First-principles data

Formula, Space group, System, observed, Functional, Remark, Result
In4GaP3Sb2, R3m, "-4.5% biaxial strain in the (11-20) plane, other dimensions held", -, WC, -, energy relative to the unstrained structure 50.79 meV atom⁻¹; avg. in-plane stress (+ = tension) -6.964 GPa
TaCu, #123, -, -, PBEsol, -, elastic stiffness constant C33 287.5 GPa; elastic stiffness constant C44 119.5 GPa
MnCoNi₂, #47, -1.6% uniaxial deformation along [100], -, PBEsol, -, mean atomic volume 10.6 Å³ per atom
ordered W₀.₅Mo₀.₅Se₂, -, "ultrathin sheet, uniaxial strain of +1.5% in the sheet plane, transverse to the shortest primitive vector, no Poisson relaxation", -, PET-MAD-S 1.6 (machine-learned potential), -, "energy relative to the unstrained structure 2.416 meV atom⁻¹; in-plane uniaxial stress (+ tensile, − compressive) 1.616 N/m"
Li₇Mg, #187, ε_biax = +1.6% in the (0001) plane, -, LDA, "doubtful: the k-mesh, or the interpolation on it, may be too coarse", mean atomic volume 19.3 Å³ per atom
YTe₂I₂, -, ultrathin sheet, -, HSE06@PBE, -, calculated minimum direct energy gap 1.808 eV
NiFe, #221, -, "Fe0.5Ni0.5 (alloy, Fm-3m): saturation moment per atom 1.56 μB (single crystal, 300 K, disordered, volume magnetization)", PBE, -, total magnetic moment per atom 1.77 μ_B/atom
Ti4C3N, Pm-3m, -, -, r²SCAN, -, mean atomic volume 10.0 Å³ per atom